Calculated properties

| Compound | Space group | System | Functional | Electron effective mass [m0] |
|---|---|---|---|---|
| PtSTe | - | 2D sheet | GGA-PBEsol | 0.95 |
| monoclinic CdMgZn$_{3}$O$_{5}$ | Cm | - | PBE+D4 | 0.15 |
| monoclinic Ga$_{4}$Al$_{2}$SbPAs$_{4}$ | C2 | - | GGA-PBE | 0.07 |
| monoclinic ordered Si$_{0.25}$Ge$_{0.75}$O$_{2}$ | C2 | - | r²SCAN | 0.49 |